Computed values

r²SCAN run on Ga1 Ge2 Na5 in P2₁/m finished: electronic permittivity by r2SCAN = 11.88